According to PBE0-D3(BJ)//ωB97X-D3(BJ), the reactant complex (RC) for the ligand-exchange reaction TaH2F3 + AlH3 → TaH3F2 + AlH2F in the gas phase (2S+1 = 1) (remark: not checked against measurements) has a relative enthalpy ΔH at 298 K (isolated reactants taken as zero) of -141.1 kJ mol⁻¹. According to HSE06 hybrid DFT, a pair made of nitrogen incorporated on the oxygen sublattice and zinc incorporated on the gallium sublattice (NO–ZnGa) in β-Ga2O3 (space group No. 12) (charge +3, spin 1/2, on the Ga site with 4 O at a mean 1.84 Å and the O site with 3 Ga at a mean 1.91 Å, about Cs symmetry, nucleus: O with 3 Ga at 1.78 to 1.99 Å, 4.22 Å from the atom with the most spin, mean of 2 alike) has a ¹⁷O isotropic hyperfine coupling constant of -2.35 MHz, an axial component of the ¹⁷O hyperfine tensor, (A∥ − A_iso)/2 of -1.03 MHz, an e²qQ/h for ¹⁷O of 6.82 MHz, an EFG asymmetry parameter η of 0.24, a Voronoi spin population of the atom of 0.005 electrons and a net p-electron spin within the atom's projector augmented-wave sphere of 0.004 electrons. At the G0W0@ωB97X-D3(BJ)//ωB97X-D3(BJ) level, gaseous ZnH(SMe) (name: hydrido(methanethiolato)zinc) shows a binding energy of occupied level 1, counted from the highest, with levels of like energy grouped of 9.0 eV. According to harmonic transition-state theory on r2SCAN+rVV10//rev-vdW-DF2, the step Si3H8* + I* → SiH3SiH2SiH2* + HI* on Mo5Si3(110) with Si termination (remark: the same calculation in rev-vdW-DF2 missed its lab check on barriers; a bond is so stretched that an adsorbate may be little more than its pieces; only an estimate, as no saddle converged; a reactant or product has no intact minimum) has a log10 of the reverse rate constant in s⁻¹ at 300 °C, per site at unit coverages of 10.0. According to HSE06 on r2SCAN geometries, interstitially incorporated Ni in amorphous Ga2O3 (charge state +2, averaged over cells) (remark: not checked against measurements; a learned potential made the glass) has an overall barrier to travel 10 Å from the most stable position of 2.60 eV. At the r2SCAN meta-GGA level, the 54 In atoms in amorphous In-Ga oxide (In:Ga = 3:1) (defect-free, quenched sample 7) (remark: not checked against measurements; a learned potential made the glass) shows a mean In 1s core-level binding-energy shift in the initial-state approximation for the 3 sites bonded to 4 O, with respect to the mean of all In sites of 0.28 eV, a mean In 1s core-level binding-energy shift in the initial-state approximation for the 16 sites bonded to 5 O, with respect to the mean of all In sites of 0.02 eV, a mean In 1s core-level binding-energy shift in the initial-state approximation for the 32 sites bonded to 6 O, with respect to the mean of all In sites of -0.06 eV and a mean In 1s core-level binding-energy shift in the initial-state approximation for the 3 sites bonded to 7 O, with respect to the mean of all In sites of 0.20 eV. According to PBEsol on HSE06 geometries, a pair made of nitrogen incorporated on the oxygen sublattice and nitrogen incorporated on the oxygen sublattice (NO–NO) in GaInO4Zn (space group No. 10) (Ga and Zn ordered in rows, charge +2, spin 1, on the O site with 2 Ga and 2 Zn at a mean 1.99 Å and the O site with 3 In and 1 Zn at a mean 2.12 Å, about C1 symmetry, nucleus: Zn with 3 O at 1.96 to 2.00 Å and 1 N at 2.08 Å, 2.83 Å from the atom with the most spin) (remark: the ground state is unsure) has a quadrupole coupling constant of ⁶⁷Zn of 14.2 MHz and a Voronoi spin population of the atom of 0.064 electrons. According to HSE06 hybrid DFT, Nb on Be's site in wurtzite BeO (space group P63mc) (with the pure elements as reservoirs) (remark: a hybrid suits this metal reservoir poorly; not checked against measurements) has a defect formation energy at mid-gap of 6.85 eV, a preferred defect charge q with the electron chemical potential at mid-gap of 1 e, a charge-state +3 formation energy (E_F at the VB maximum) of -4.06 eV, a charge-state +2 formation energy (E_F at the VB maximum) of -1.59 eV, a charge-state +1 formation energy (E_F at the VB maximum) of 2.07 eV and a charge-state 0 formation energy (E_F at the VB maximum) of 8.42 eV. At the r2SCAN+rVV10//rev-vdW-DF2 level, the reaction Hf(NH3)Cp2* → Hf(NH2)Cp2* + H* on Hf/N-terminated HfN(100) (remark: the same calculation in rev-vdW-DF2 missed its lab check; the barrier may be far too high, as the path may not begin at the reactant's lowest pose; DFT didn't follow the whole path) shows an activation energy from the adsorbed reactant of 1.42 eV. According to CCSD(T)//ωB97X-D3(BJ), the gas-phase dissociative electron attachment e⁻ + ScCl3(NCMe) → ScCl3⁻ + MeCN (NCMe: acetonitrile) (remark: not checked against measurements) has a thermochemical onset at 0 K of -0.26 eV. According to harmonic transition-state theory on RPBE//rev-vdW-DF2, the reaction Rh(hfac)(CO)2* → Rh(hfac)(CO)* + CO* on Rh(111) precovered with 5.7 CO per nm² (1.57 nm² cell, hfac: hexafluoroacetylacetonate) (remark: may be too fast, as any rise to the separated fragments isn't counted) has a log10 of the reactive sticking coefficient at 300 °C, neglecting site blocking by the layer of -20.8. At the rev-vdW-DF2 level, Pt(CH2CHCH2)2 adsorbed on Si-terminated PtSi(011) (axes b < a < c) precovered with 5.7 I per nm² (1.58 nm² cell) (remark: this method missed its lab check on clean surfaces; the surface itself rearranges; the layer rearranges into a higher form than its reference, and a lower one may exist; an adsorbed state may be short-lived) shows an adsorption energy ΔE_ads (exothermic negative) of -0.72 eV and a change in adsorption energy relative to the clean surface (positive = weaker binding) of 3.16 eV.